Calculated properties

We ran DFT-r2SCAN on La₃Ag₂Au [P4/mmm, #123] and found that its hyperbolic bandwidth is 0.00 eV and its average interband contribution to Im(ε) in the 800–2500 nm range is 23. We ran DFT-r2SCAN on K₇Cu₃O₈ [P1̄, #2] and found that its average Bader charge of K is 0.82 e, its average Bader charge of Cu is 1.16 e and its average Bader charge of O is -1.15 e. We ran r²SCAN+rVV10 on C₁₀H₆F₂N₄ [P1̄, #2] and found that its electron effective mass me* at 9° to [111̄] is 2.7 mₑ, its effective electron mass at 27° to the a direction is 16 mₑ and its electron effective mass me* at 16° to [11̄0] is 22 mₑ. When C₁₅H₁₂Br₂O [Cc, #9] is calculated with r²SCAN+rVV10 shifted to the HSE06 gap, the refractive index n (λ → ∞) is 1.82, the electronic contribution to the dielectric constant is 3.30, the refractive index at 589 nm is 1.87, the birefringence in the long-wavelength limit is 0.176, the birefringence (λ = 589 nm) is 0.205 and the νd is 19.